r²SCAN run on OsRa2NaO6 [#166] finished: volume = 15.1 Å³/atom
r²SCAN run on CoMoB [#62] finished: shear modulus = 195 GPa, Young's modulus = 489 GPa
r²SCAN run on BeZnSe2 [#122] finished: volume = 19.8 Å³/atom
r²SCAN run on CsWSbO6 [Imma] finished: calculated band gap = 3.24 eV
r2SCAN+U run on UO3 [#223] finished: energy of formation = -2.65 eV/atom; vs experiment: UO3 (phase not stated): formation enthalpy = -294 kcal/mol, or -3.187 eV/atom (298 K)
r²SCAN run on cubic perovskite BeRbH3 finished: density = 3.07 g/cm³, energy above competing phases = 337 meV/atom, cohesive energy = 2.24 eV/atom
GGA-PBE run on U2Pa2Sb3 [#115] finished: largest atomic moment = 2.71 μB, magnetisation = 0.00 T, size of the spin polarisation at Fermi level = 0.0 %, lead of parallel spins over the best other order = -21 meV per magnetic atom
r2SCAN+rVV10 run on CaBr2 [#166] finished: exfoliation energy = 9.9 meV/Å²
r2SCAN+U run on corundum-type Ti2O3, without spin polarization finished: energy of formation = -3.09 eV/atom; vs experiment: Ti2O3 (R-3c): formation enthalpy = -1521.6 kJ/mol (298 K)
DD-r2SCANH run on NaLiS [P4/nmm] finished: excess of the least direct gap over the band gap by DD-r2SCANH = 0.00 eV
r2SCAN+U run on V7Cr2O10 [#2] finished: volume = 10.3 Å³/atom
HSE run on FeCsSeS [#12] finished: calculated least direct gap = 2.35 eV